According to r2SCAN+rVV10, NbTlLiCl6 (P-31c) has a m_e* (DOS) of 2.6 m_e, a N_C (300 K) of 1.1e+20 cm^-3, an energy of the next same-spin conduction band above the lowest conduction band of 0.04 eV, an energy offset to the CBM of the other spin channel of 0.45 eV, a hole effective mass of 12 m_e and a hole DOS effective mass of 9.5 m_e.